Calculated properties

Crystal	System	Method	Remark	Result
non-crystalline SiO2 with 4.1 surface OH groups per square nanometer	reaction O-H* + HfCl4 → O-HfCl3* + HCl at a full inhibitor layer of tris(dimethylamino)(methyl)silane (bound by SiMe(NMe2)3 + H* → SiC5H15N2* + C2H7N; 1.4 per nm²), less one molecule per cell,, 1.45 nm² surface unit cell	r²SCAN+rVV10	one patch of a glass that a learned potential made; the slab has a lower form	net Bader charge of the reacting O atom at the TS -1.49 e; net Bader charge of the reacting H atom at the TS 0.47 e; net Bader charge of the reacting Hf atom at the TS 2.55 e; net Bader charge of the reacting Cl atom at the TS -0.52 e
non-crystalline Al2O3 with 7.2 surface OH groups per square nanometer	reaction Mo(CO)6 → Mo(CO)5* + CO at a full inhibitor layer of trichloro(propyl)silane (bound by Si(nPr)Cl3 + H* → SiC3H7Cl2* + HCl; 2.7 per nm²), less one molecule per cell,, 1.11 nm² surface unit cell	r²SCAN+rVV10	an unconfirmed saddle; one patch of a glass that a learned potential made; the slab has a lower form	net Bader charge of the reacting O atom at the TS -1.42 e; net Bader charge of the reacting Mo atom at the TS 1.45 e; net Bader charge of the reacting C atom at the TS 1.13 e
bare amorphous HfO2	etch step *HfBr3 + HBr(g) → *HfBr3-Br + H (on 1 O) (HBr splitting its H-Br bond; once the site has reacted with 3 HBr), 1.19 nm² cell	r²SCAN+rVV10	one patch of a glass that a learned potential made; the saddle covers only a later part of the step; the saddle may be that of another motion	Bader charge of the reacting O at the TS -1.25 e; Bader charge of the reacting Hf at the TS 2.46 e; Bader charge of the reacting Br at the TS -0.66 e; Bader charge of the reacting H at the TS 0.62 e